Calculated properties

Calculations on CaZnSbF in P4/nmm, tetragonal with r2SCAN meta-GGA yield an average on-site force constant of Ca of 68 N/m, an average on-site force constant of Zn of 67 N/m, an average on-site force constant of Sb of 109 N/m and an average on-site force constant of F of 62 N/m. With r2SCAN meta-GGA, we obtain for Ba<sub>2</sub>SrTeO<sub>6</sub> in C2/m, monoclinic an average on-site force constant of Ba of 84 N/m, an average on-site force constant of Sr of 174 N/m, an average on-site force constant of Te of 737 N/m and an average on-site force constant of O of 184 N/m. Calculations on CrB-type ScGa with r2SCAN meta-GGA yield an average on-site force constant of Sc of 89 N/m and an average on-site force constant of Ga of 109 N/m. With r2SCAN+U, we obtain for LaTi<sub>3</sub>O<sub>7</sub> in P2<sub>1</sub>/m, monoclinic an average on-site force constant of La of 150 N/m, an average on-site force constant of Ti of 316 N/m and an average on-site force constant of O of 189 N/m. Calculations on Ca(N2H4)2(BH4)2 in C2/m with r2SCAN+rVV10 yield an average on-site force constant of Ca of 122 N/m, an average on-site force constant of B of 486 N/m, an average on-site force constant of N of 738 N/m and an average on-site force constant of H of 205 N/m. Calculations on MoSeS in P-3m1, trigonal with r2SCAN+rVV10 yield an average on-site force constant of Mo of 381 N/m, an average on-site force constant of Se of 196 N/m and an average on-site force constant of S of 199 N/m. With r2SCAN meta-GGA, we obtain for ScFeSi in Pnma, orthorhombic an average on-site force constant of Sc of 140 N/m, an average on-site force constant of Fe of 135 N/m and an average on-site force constant of Si of 168 N/m. Calculations on SrMoN<sub>3</sub> in P1, triclinic with r2SCAN meta-GGA yield an average on-site force constant of Sr of 104 N/m, an average on-site force constant of Mo of 622 N/m and an average on-site force constant of N of 260 N/m. Calculations on inverse spinel Mg<sub>2</sub>SnO<sub>4</sub> in Imma, orthorhombic with r2SCAN meta-GGA yield an average on-site force constant of Mg of 179 N/m, an average on-site force constant of Sn of 462 N/m and an average on-site force constant of O of 215 N/m. With r2SCAN meta-GGA, we obtain for KEuIrH6 in F-43m an average on-site force constant of K of 62 N/m, an average on-site force constant of Eu of 65 N/m, an average on-site force constant of Ir of 516 N/m and an average on-site force constant of H of 91 N/m. With r2SCAN+U, we obtain for Sr2CoNbO6 in Fm-3m an average on-site force constant of Sr of 103 N/m, an average on-site force constant of Co of 444 N/m, an average on-site force constant of Nb of 505 N/m and an average on-site force constant of O of 215 N/m. Calculations on Ba<sub>2</sub>HBr<sub>2</sub>F in P-4m2, tetragonal with r2SCAN+rVV10 yield an average on-site force constant of Ba of 88 N/m, an average on-site force constant of H of 39 N/m, an average on-site force constant of Br of 45 N/m and an average on-site force constant of F of 58 N/m. With r2SCAN+U, we obtain for ZnNi<sub>2</sub>IrO<sub>6</sub> in R3, rhombohedral an average on-site force constant of Zn of 137 N/m, an average on-site force constant of Ni of 219 N/m, an average on-site force constant of Ir of 691 N/m and an average on-site force constant of O of 214 N/m. With r2SCAN+rVV10, we obtain for C6H8MnO4S2 in P21212 an average on-site force constant of Mn of 141 N/m, an average on-site force constant of H of 223 N/m, an average on-site force constant of C of 759 N/m, an average on-site force constant of O of 415 N/m and an average on-site force constant of S of 290 N/m. Calculations on CuBF<sub>4</sub> in P2<sub>1</sub>/c, monoclinic with r2SCAN meta-GGA yield an average on-site force constant of Cu of 104 N/m, an average on-site force constant of B of 577 N/m and an average on-site force constant of F of 226 N/m. With r2SCAN meta-GGA, we obtain for Ca<sub>5</sub>Ge<sub>3</sub> in I4/mcm, tetragonal an average on-site force constant of Ca of 62 N/m and an average on-site force constant of Ge of 77 N/m.